First-principles data

* RbCrI₃ (#12), (100)-oriented surface, t_film = 20.4 Å: r²SCAN+rVV10 largest spin moment on one atom 3.852 μB
* HfNb₂N₃ (#187), C-for-N substitution (CN) (site 1 of 3), 1-in-24 replacement: DFT-r2SCAN substitution energy 1.38 eV
* MoTaS₄ (#187), P-for-S substitution (PS) (next to 3 Mo), 1-in-16 replacement: r²SCAN-L density of states within about 0.4 eV of the Fermi level 0.474 states/eV per atom
* Zr₃Ta₂Ge₃ (#193): DFT-r2SCAN lattice constant a 7.923 Å, lattice constant c 5.438 Å
* ordered Sn₀.₀₆₂₅Si₀.₄₃₇₅Ge₀.₅ (#25), neutral Si-on-Ge antisite defect (SiGe) (site 3 of 6), 32-atom supercell, referenced to the pure elements: mBEEF (remark: doubtful: it includes the strain energy of another functional's geometry) formation energy 0.03 eV
* Pt₂Ni₅Ga₂ (#12), (001)-oriented surface, t_film = 11.0 Å: DFT-HSE06 (remark: doubtful: it includes the strain energy of another functional's geometry) surface energy 1.69 J/m²
* Al₂AsBi (#122): MS0 computed band gap 1.30 eV
* ZrUS₂Se₂ (#31): rev-vdW-DF2 (remark: doubtful: it includes the strain energy of another functional's geometry) formation energy -1.41 eV per atom
* Ba₄NiO₆ (#167): DFT-r2SCAN lattice constant a 10.08 Å, lattice constant c 12.66 Å
* A15 Mo₃Sn: r²SCAN+D3(BJ)-ATM+SOC density of states within about 0.4 eV of the Fermi level 0.547 states/eV per atom
* Bi₂Sb₄S₂Te₇ (#156), neutral Te-site vacancy (VTe) (site 3 of 7), 45-atom supercell, referenced to the pure elements: HSE06+D3(BJ) (remark: doubtful: it includes the strain energy of another functional's geometry) formation energy 1.86 eV
* C54 TiSi₂ (#70), vanadium-for-Ti substitution, 1-in-12 replacement: PET-OMat-S (machine-learned potential) substitution energy 0.22 eV